DFT results

Compound & Space group & System & Functional & Remark & Result \\
\hline
Ti2I5Br & Amm2 & +3% biaxial strain in the (001) plane, other dimensions held & HSE06+D3 & - & ⟨d$_{NN}$⟩ 2.694 Å; minimum first-shell distance around Br 2.520 Å; distance from Br to its farthest first-shell neighbor 2.520 Å \\
Ag$_{2}$CrO$_{2}$ & P$\bar{3}$m1 & spin spiral with a rotation angle of 120° & PBEsol & - & ⟨d$_{NN}$⟩ 2.061 Å \\
V5Se2 & I4/mmm & on the lattice of Nb5Se2 & rVV10 & - & ⟨d$_{NN}$⟩ 2.646 Å; average first-shell bond length around the V site 2.913 Å \\
ZrSe2 & - & sheet & r²SCAN & - & ⟨d$_{NN}$⟩ 2.698 Å; thickness t measured between outermost atomic centres 3.121 Å; lattice parameter a 3.812 Å; average distance from the Se site to its 3 nearest neighbors 2.698 Å \\
Y2NiZnO6 & R-3 & on the lattice of Y2PdZnO6 & HSE06 & - & ⟨d$_{NN}$⟩ 1.997 Å; average distance from the Ni site to its 6 nearest neighbors 1.901 Å \\
CaSnTeO6 & P312 & +3% uniaxial strain along [1-100], other dimensions held & HSE06 & - & ⟨d$_{NN}$⟩ 2.002 Å; minimum first-shell distance around Ca 2.428 Å; distance from Ca to its farthest first-shell neighbor 2.477 Å \\
alpha-GeSe & Pnma & +1.5% uniaxial strain along [010], other dimensions held & r²SCAN+rVV10 & - & ⟨d$_{NN}$⟩ 2.553 Å; minimum first-shell distance around Se 2.553 Å; distance from Se to its farthest first-shell neighbor 2.577 Å \\
Sb$_{4}$Te$_{3}$ & R$\bar{3}$m & uniaxial ε_[11$\bar{2}$0] = -4.5%, ε$_{⊥}$ = 0 & r²SCAN & - & ⟨d$_{NN}$⟩ 2.967 Å; minimum first-shell distance around Sb 2.877 Å; distance from Sb to its farthest first-shell neighbor 3.161 Å \\
Fe$_{2}$AlB$_{2}$ MAB phase & - & applied [100]–[001] shear of +5.4% & PBEsol & - & ⟨d$_{NN}$⟩ 1.976 Å; minimum first-shell distance around B 1.742 Å; distance from B to its farthest first-shell neighbor 1.742 Å \\
Hf2Nb3N4 & P-3m1 & on the lattice of Hf2Zr3N4 & r²SCAN & - & ⟨d$_{NN}$⟩ 2.268 Å; average first-shell bond length around the Nb site 2.312 Å \\
TaRu2In & Fm-3m & +6.75% shear strain between [110] and [001] & r²SCAN & - & ⟨d$_{NN}$⟩ 2.647 Å; minimum first-shell distance around Ru 2.640 Å; distance from Ru to its farthest first-shell neighbor 2.843 Å \\
γ-tellurium dioxide & P2$_{1}$2$_{1}$2$_{1}$ & applied [010]–[100] shear of +6.75% & HSE06 & - & ⟨d$_{NN}$⟩ 1.862 Å; minimum first-shell distance around Te 1.848 Å; distance from Te to its farthest first-shell neighbor 2.151 Å \\
In$_{2}$Al$_{4}$As$_{3}$Bi$_{3}$ & P3m1 & constrained to the In$_{2}$Al$_{4}$As$_{3}$Sb$_{3}$ lattice & r²SCAN & - & ⟨d$_{NN}$⟩ 2.586 Å; average distance from the Bi site to its 4 nearest neighbors 2.699 Å \\
RbCuSi$_{2}$ & P4$_{2}$/mmc & - & HSE06 & doubtful: two programs disagree under PBEsol & ⟨d$_{NN}$⟩ 2.588 Å; cell parameter along the c axis 8.610 Å \\
CePt & Cmcm & +3.6% uniaxial strain along [100], other dimensions held & PBEsol & - & ⟨d$_{NN}$⟩ 2.940 Å; minimum first-shell distance around Pt 2.940 Å; distance from Pt to its farthest first-shell neighbor 3.191 Å \\
SrCaMg$_{4}$Al$_{4}$N$_{8}$ & P1 & (001) in-plane biaxial strain of +2.25%, no out-of-plane cell relaxation & HSE06 & - & ⟨d$_{NN}$⟩ 2.024 Å; minimum first-shell distance around Sr 2.676 Å; distance from Sr to its farthest first-shell neighbor 2.935 Å \\